Simulation summary

We ran r2SCAN on ordered In0.5Al1.5O3 [R-3, #148] and found that its electron effective mass m* is 0.39 m₀. We ran r2SCAN on ScB4N5 [R3m, #160] and found that its electron effective mass m* is 2.75 m₀. When tungsten disulfide (WS2) [P63/mmc, #194] (+4.5% shear strain between [11-20] and [0001]) is calculated with GFN1-xTB (tight binding) (remark: doubtful), the electron effective mass m* is 0.84 m₀. We ran PBEsol on zinc silicon nitride (ZnSiN2) [R3m, #160] and found that its electron effective mass m* is 0.22 m₀. We ran TASK on ordered W0.25Mo0.75S1.5Se0.5 [Cm, #8] (at 6 GPa) (remark: doubtful) and found that its electron effective mass m* is 0.51 m₀. When ordered Mg0.4Cd0.6S0.2Te0.8 [Cm, #8] (-2.4% uniaxial strain along [010]) is calculated with LDA, the electron effective mass m* is 0.10 m₀. We ran r2SCAN on ordered Ge0.75Si0.25O2 [P2/m, #10] (+2% biaxial strain in the (100) plane) and found that its electron effective mass m* is 0.29 m₀. We ran WC on YGaO3 [P3m1, #156] and found that its electron effective mass m* is 0.27 m₀. When rubidium trisulfide (Rb2S3) [Cmc21, #36] (+0.5% biaxial strain in the (100) plane) is calculated with LDA (remark: doubtful: the differences between the cells may be largely numerical noise or rounding), the electron effective mass m* is 0.63 m₀. We ran LDA on GaRbSiO4 [P63, #173] (on the lattice of RbAlSiO4) and found that its electron effective mass m* is 0.45 m₀. We ran PBE+D3 on CdK4As2 [R-3m, #166] and found that its electron effective mass m* is 0.23 m₀. When Ba2BiSbO6 [Fm-3m] (+2.4% biaxial strain in the (001) plane, other dimensions held) is calculated with PBE, the electron effective mass m* is 0.31 m₀. When ordered Mg0.6Zn0.4S [Immm, #71] (-1% uniaxial strain along [010]) is calculated with PBE, the electron effective mass m* is 0.29 m₀. When ZnCs4Cl6 [Im-3m, #229] is calculated with PBEsol, the electron effective mass m* is 0.50 m₀. We ran PBE+D3(BJ) on ordered WS0.5Se1.5 [P-3m1, #164] and found that its electron effective mass m* is 0.51 m₀. We ran PBEsol+U+D3 on CuSO3 [P21/m, #11] (remark: doubtful) and found that its electron effective mass m* is 0.69 m₀. We ran mBJ on Al3Ga3As5Sb [Cm, #8] (+2% biaxial strain in the (001) plane) and found that its electron effective mass m* is 0.16 m₀. When ordered BaHf0.75Zr0.25S3 [P-1, #2] (-2% uniaxial strain along [001]) is calculated with PBEsol, the electron effective mass m* is 0.28 m₀. When ordered Ga4Sn0.5Ge0.5O8 [P-1, #2] (-3% biaxial strain in the (010) plane) is calculated with PBEsol+D3, the electron effective mass m* is 0.27 m₀. When WSSe [Cm, #8] (-1.5% uniaxial strain along [010]) is calculated with GLLB-SC, the electron effective mass m* is 0.51 m₀. When Al5InP6 [Pmm2, #25] is calculated with optB88-vdW (remark: doubtful), the electron effective mass m* is 0.37 m₀. We ran LDA on ordered Cd0.5Hg0.5Br2 [P-4m2, #115] and found that its electron effective mass m* is 0.23 m₀. When ordered PbGe0.5Si0.5O4 [C2/m, #12] (on the lattice of Sn2GeSiO8) is calculated with vdW-DF-C09, the electron effective mass m* is 0.29 m₀. We ran PBE on MoW2O9 [Cmmm, #65] (remark: doubtful: the gap is so narrow that the bands may be inverted) and found that its electron effective mass m* is 0.23 m₀. When CuAuBr2 [P-4m2, #115] is calculated with PBE+D4 (remark: doubtful: the gap is so narrow that the bands may be inverted), the electron effective mass m* is 0.13 m₀. We ran PBE+D3(BJ) on BaSrF2Cl2 [Imma] (+1% uniaxial strain along [010], other dimensions held) and found that its electron effective mass m* is 0.57 m₀. We ran PBE+D3(BJ) on ordered GaTe0.25Se0.375S0.375 [P3m1, #156] and found that its electron effective mass m* is 0.13 m₀. When Zr2MgO5 [Cmcm, #63] is calculated with PBE, the electron effective mass m* is 1.48 m₀. We ran PBEsol on pyrochlore Mn2Y2O7 (-1% biaxial strain in the (110) plane) (remark: doubtful) and found that its electron effective mass m* is 0.67 m₀. When La2Zr2O7 [Fd-3m] (-2.4% uniaxial strain along [001]) is calculated with SCAN, the electron effective mass m* is 1.02 m₀. When ordered In0.25Ga0.75Se0.75S0.25 [P3m1, #156] (at 6 GPa) is calculated with r2SCAN+D3(BJ), the electron effective mass m* is 0.56 m₀. When cubic molybdenum hexafluoride is calculated with r2SCAN+rVV10 (remark: doubtful), the electron effective mass m* is 7.81 m₀.